DFT results

Calculations on the (110) facet of MoSi2O6 (space group C2/c) (O termination above MoO, from the bulk band edges) with HSE06 yield an electron affinity of 3.89 eV.